r²SCAN+U gives LaGdCoAlO6 in No. 6 (remark: the magnetic order is undecided) a maximum atomic magnetic moment μ_max of 6.88 Bohr magnetons, a magnetisation μ0M of 0.76 T and a min(E_non-FM) − EFM of 0.0 meV per magnetic atom. a study of an altermagnet's splitting in HSE06 (with r²SCAN's k-mesh correction) predicts that CuCoO(AsO4) in No. 15 has a mean AM spin splitting at the HSE06 level of 0.063 eV. r2SCAN predicts that magnesiochromite (MgCr2O4) has a maximum atomic magnetic moment μ_max of 2.41 Bohr magnetons, a magnetisation μ0M of 0.00 T and a min(E_non-FM) − EFM of -38 meV per magnetic atom. In the lab, it shows an ordered moment of 2.63 μB (for Cr, 4.2 K). r²SCAN+U gives VO in No. 13 a formation enthalpy of -2.1 eV/atom. When VO (Fm-3m) is measured, the formation enthalpy is -420 kJ/mol (298 K). r2SCAN gives half-Heusler TiIrAs in No. 216 a formation enthalpy of -1.0 eV/atom. r²SCAN+rVV10 gives K2ZnI4 in No. 4 a formation enthalpy of -1.3 eV/atom. r²SCAN+rVV10 gives BaRh4P4 in No. 12 (without spin polarization) a ρ of 6.30 g/cm³, a cohesive energy of 5.25 eV/atom and an electronic density of states at the Fermi level N(EF) of 0.436 per eV per atom. r²SCAN+rVV10 predicts that TlZn4AsSe4 in Imm2 has an atomic volume of 24 Å3/atom. r2SCAN gives GdCo3Ga2 in No. 191 a formation enthalpy of -0.3 eV/atom. r2SCAN predicts that BeGaReO6 in P21 has a computed bandgap energy of 3.9 eV. r²SCAN+rVV10 gives K2CuFeCl6 in P21 a formation enthalpy of -1.5 eV/atom. PBE predicts that Li3CoAl in No. 99 has a ρ of 2.27 g/cm³, an energy relative to competing phases of 100 meV/atom, a cohesive energy of 2.79 eV/atom and an electronic density of states at the Fermi level N(EF) of 0.53 per eV per atom.